DFT results

monoclinic Ge2SSe3Sn2 [Pm, No. 6], SL with (m, n) = (4, 4) by rev-vdW-DF2 -> electron effective mass 0.23 m0
MoS2, sheet, two monolayers stacked with a 180° twist, sulfur above sulfur by HSE03 -> ionization potential 6.01 eV
AlGaSb2 [C222] by r²SCAN -> formation energy from the elements 0.08 eV per atom
tetragonal CdMgO2 [P-4m2, No. 115] by SevenNet-0 (machine-learned potential) -> formation energy from the elements -1.82 eV per atom
BiSbSeTe2, sheet, bilayer, parallel stacking, Te over Sb by HSE -> computed E_g (direct) 0.868 eV
monoclinic BrIIn2 [C2/m, No. 12], SL with (m, n) = (2, 2) by PET-OMat-S+D3(BJ) (machine-learned potential) -> isotropic shear modulus μ (Hill approximation) 7.97 GPa, modulus of elasticity (Hill average) 20.84 GPa, Hill-averaged Poisson ratio 0.307, polycrystalline longitudinal elastic wave velocity v_l 2.309 km s⁻¹, transverse wave speed c_T in a polycrystalline solid 1.217 km s⁻¹, θ_D from the mean sound velocity 125.5 K
hexagonal Co3GeSi [P-6m2, No. 187], SL with (m, n) = (1, 1) by PET-OMat-S (machine-learned potential) -> mean atomic volume 12.5 Å³ per atom
monoclinic Al2GaInO6 [Cm, No. 8], SL with (m, n) = (1, 1) by SevenNet-0 (machine-learned potential) -> θ_D from the mean sound velocity 536.0 K
orthorhombic Al2BaPt2Sr [Pmm2, No. 25], SL with (m, n) = (1, 1) by GGA-PBEsol -> mean bond length at the Sr site for 12-fold coordination 3.445 Å
AgGaSTe [P3m1] by GGA-PBE (remark: doubtful: it includes the strain energy of another functional's geometry) -> formation energy from the elements -0.11 eV per atom
PtSeTe, sheet, bilayer, 0° twist, Te atop Te by PBE+D3(BJ) -> cell parameter a 3.875 Å, average nearest-neighbor distance 2.600 Å, vertical distance between the top and bottom atoms 7.714 Å, centre-to-centre interlayer spacing 5.003 Å
orthorhombic Mo2TaTi2V [Imm2, No. 44], SL with (m, n) = (1, 1) by GGA-PBE (remark: doubtful: it includes the strain energy of another functional's geometry) -> formation energy from the elements 0.11 eV per atom
CoIr [R-3m], 2 + 2 superlattice by GGA-PBE -> orientation-averaged ρλ product 5.354 10⁻¹⁶ Ω m², in-plane ρλ product 4.859 10⁻¹⁶ Ω m², ρ × λ parallel to the c axis 6.724 10⁻¹⁶ Ω m²
hexagonal BiNa6P [P-6m2, No. 187], SL with (m, n) = (1, 1) by PET-OMat-S (machine-learned potential) -> K_0 19 GPa
LiScSe2 [P-6m2] by DFT-LDA -> harmonic average of the effective mass of holes over crystal directions 0.574 m0
monoclinic CoGe2NiPd2Si2 [Pm, No. 6], SL with (m, n) = (2, 2) by MACE-MPA-0 (machine-learned potential) -> formation energy from the elements -0.39 eV per atom